Calculations on Sc2PdAu [P4/mmm, no. 123] with WC yield a density of states within about 0.2 eV of the Fermi level of 0.808 states/eV per atom and a mean Fermi velocity of 4.863 10⁵ m/s.